formula & space group & case & method & remark & result \\
\hline
Ca2AgO3 & C2/c & - & r2SCAN with independent particles and HSE06's gap & - & spread in the absorption edge across light polarizations 0.29 eV; high-frequency dielectric constant ε∞ in the independent-particle approximation 6.21; maximum theoretical power conversion efficiency (PCE) of a solar absorber layer 30 nm thick 13.6 %; linear absorption coefficient at a wavelength of 589 nm 16.26 per μm \\
V3Co2PN & Fd-3m & - & r2SCAN & - & formation enthalpy -0.81 eV atom⁻¹ \\
UWO6 & P2_1/c & - & r2SCAN+U & without LO-TO splitting & highest optical phonon frequency at Γ 1001 cm^-1 \\
RuAl3 & I4/mmm & - & r2SCAN & - & bulk modulus B0 158 GPa \\
zinc-blende carborundum & - & gap: HSE06, wavelength: 589, thickness: 500 & r2SCAN with independent particles and HSE06's gap, where absorption reaches 1 per μm & by direct transitions alone, 3.50 eV above the indirect gap & E(α = 1 μm⁻¹) 5.73 eV \\
SOF2 (thionyl difluoride) & Cm & - & r2SCAN+rVV10 & - & rigidity modulus 5 GPa; Young's modulus (Y) 14 GPa \\
CsCuO2 & Cmcm & - & r2SCAN+U & - & bulk modulus B0 35 GPa \\
YScNi2Sb2 & P-4m2 & - & r2SCAN & - & mean atomic volume 20.0 A^3/atom \\
Ca9Sn3N2 & P-3m1 & - & r2SCAN & - & mass per unit volume 3.44 g/cm3; E_compound − E_competing phases -18 meV per atom; cohesive energy Ec 3.64 eV atom⁻¹; DOS at EF 0.47 per eV per atom \\
Mg3V2O8 (magnesium orthovanadate) & R-3m & - & r2SCAN & - & BTE-calculated LTC along the a axis at 300 K using r2SCAN 8.70 W/m·K; κL along b at 300 K (r2SCAN, phonon BTE) 8.70 W/m·K; lattice thermal conductivity along the c axis at 300 K (BTE, r2SCAN) 10.27 W/m·K; Λ at κ_cum/κL = 0.5 (r2SCAN phonon BTE, 300 K) 32.1 nm; mean κ_lat at 300 K with no phonon–isotope scattering (r2SCAN phonon BTE) 9.30 W/m·K; four-phonon scattering fraction for heat-carrying modes at 300 K from the Boltzmann transport equation with r2SCAN 4.9 % \\
Bi6IrO12 & R-3 & temperature: 300 & Boltzmann equation in r2SCAN & without scattering by spins & directionally averaged lattice contribution to the thermal conductivity at 300 K (DFT, r2SCAN) 1.93 W/m·K; lattice contribution to the thermal conductivity along the least conducting axis at 300 K, calculated by solving the BTE with the r²SCAN functional 1.71 W/m·K; anisotropy factor κ_lat(max)/κ_lat(min) at T = 300 K from the BTE with the r2SCAN meta-GGA 1.39 \\
Pt12Ga3Sb & P4/mmm & - & r2SCAN & - & hyperbolic window width ΔE 0.00 eV; CIELAB chroma C*ab 0.0; lightness in CIE L*a*b* colour space 83; a* value 0.00; CIELAB b* 0.0; smallest principal value of ħω_p 1.44 eV \\